[r²SCAN] GeNBr (space group Pca21): energy of formation = -0.4 eV/atom
[HSE] rhombohedral MoZnAs₂ (space group R3m): energy of formation = -0.1 eV/atom
[HSE] orthorhombic Mg₃In₂GaAs₃Se₃ (space group Pmn2₁): energy of formation = -0.9 eV/atom
[vdW-DF-cx] rhombohedral Ag₄Sn (space group R3̄m): energy of formation = 0.1 eV/atom
[r²SCAN+rVV10] triclinic CH₂O₂F₂·HF (space group P1̄): energy of formation = -1.5 eV/atom
[optB86b-vdW] tetragonal Sb₂Te₂I (space group I4/mmm): energy of formation = -0.1 eV/atom
[HSE] rhombohedral MgInAsSe (space group R3m): energy of formation = -0.8 eV/atom
[OFR2] hexagonal Ni₃Sn (space group P6₃/mmc): energy of formation = -0.2 eV/atom; vs measured: formation enthalpy -24.6 kcal/mol (MgCd3 type, 298 K)
[HSE06+D3] monoclinic Ga₁₆W₂O₂₄Se₃S (space group Pm): energy of formation = -1.8 eV/atom
[r²SCAN] tetragonal YSbO₄ (space group I4₁/a): energy of formation = -2.6 eV/atom
[r²SCAN] orthorhombic LaNb₂B₆ (space group Immm): energy of formation = -0.6 eV/atom
[r²SCAN+rVV10] trigonal AlSb₃ (space group P3m1): energy of formation = 0.0 eV/atom